Calculated properties

crystal & case & functional & remark & change in the top electron barrier on going from the stoichiometric to the off-stoichiometric interface [eV] \\
\hline
MFM capacitor at V = 0 (film: Pca21 Hf$_{0.5}$Zr$_{0.5}$O$_{2}$ (001), both electrodes: TaN (111) with Ta termination) & 8 cation planes thick, ordered alloy, rock-salt TaN strained to fit the film, abrupt single-domain model, polarization counted from cubic fluorite, with 1/2 F added for each outermost cation at its top interface, polarized away from the top interface & r2SCAN+rVV10 & not checked against measurements; an electrode reconstructed; an electrode reconstructed in the reference capacitor & 0.34 \\
a shorted capacitor of polar (Pca21) Hf0.5Zr0.5O2 (001) between Ti-ended TiN(111) electrodes & 8 cation planes thick, ordered alloy, rock-salt TiN strained to fit the film, single domain, polarization counted from cubic fluorite, with Sn in place of all the outermost cations at its top interface, polarized toward the top interface & RPBE on r2SCAN+rVV10 geometries & not checked against measurements; an interface reacted; the reference film became distorted at an interface & 1.31 \\
polar Pca2_1 HfO$_{2}$(001) slab between the (110) faces of two tungsten electrodes shorted together & 8 cation planes thick, bcc W strained to fit the film, abrupt single-domain model, polarization counted from cubic fluorite, with 1/2 O removed for each outermost cation at its top interface, polarized away from the top interface & RPBE on r2SCAN+rVV10 geometries & not checked against measurements & -0.02 \\
polar Pca2_1 ZrO$_{2}$(001) slab between the (110) faces of two molybdenum electrodes shorted together & 8 cation planes thick, bcc Mo strained to fit the film, abrupt single-domain model, polarization counted from cubic fluorite, with 1/2 O removed and 1/2 N added for each outermost cation at its top interface, polarized toward the top interface & PBEsol on r2SCAN+rVV10 geometries & not checked against measurements & -0.66 \\